First-principles data

HSE06 gives substitutional Ni on the Si site in silicon-nitrogen-oxygen glass (40 at.% Si, 40 at.% N and 20 at.% O) (mean over sites) (remark: this method missed its lab check in oxides; a learned potential made the glass) a vertical charge transition level above the VBM, charge -2 to -1 of 1.47 eV and a vertical (Franck–Condon) -2 → -1 transition level below the CBM of 3.31 eV.